Simulation summary

Calculations on Ti₂Cu (space group I4/mmm) (pair: Cu Ti) with PET-MAD, in a cluster expansion on structures that the potential relaxed and DFT didn't yield an order–disorder transition temperature from an MLIP-based cluster expansion of 1880 K, a complete disordering temperature (MLIP-based cluster expansion) of 1910 K and a cluster-expansion ordering energy based on a machine-learned interatomic potential of 114 meV per atom.